aqueous conversion of [Cu(C4H2O4)(H2O)2]⁻ (T-shaped, singlet, ligand bound by 1 carboxyl O) to [Cu(C4H2O4)(H2O)]⁻ (T-shaped, singlet, ligand bound by 2 carboxyl O), balanced by liquid water; ligand, in any protonation state: maleate by PBE0-D3(BJ)/SMD//B3LYP-D4 with no outer waters (remark: not checked against measurements) => standard-state Gibbs free energy change (25 °C) -5.8 kJ/mol